hydroxylated α-Al2O3(0001), with 15.3 bridging OH per nm², reaction O-H* + Cu(dmap)2 → O-Cu(dmap)* + Hdmap (first ligand exchange; dmap = 1-dimethylamino-2-propoxo), 1.37 nm² cell by r²SCAN+rVV10 -> Bader atomic charge Q(Cu) of the reacting atom in the transition-state structure 1.15 e, Bader atomic charge Q(N) of the reacting atom in the transition-state structure -1.03 e